Computed values

SrY2O4 in Fd-3m; r2SCAN; C11: 150 GPa; C12: 99.6 GPa; C44: 57.3 GPa
Ba2HfZrSe6 in Fm-3m; r2SCAN+rVV10; E_form: -1.86 eV atom⁻¹
MnSbF2 in R-3m, 121Sb Mössbauer spectrum; r2SCAN+rVV10; Sb isomer shift relative to InSb: -4.09 mm/s
Au4 Pd7 Pt1 in P-1, No. 2; r2SCAN; m(Pt): 0.28 Bohr magnetons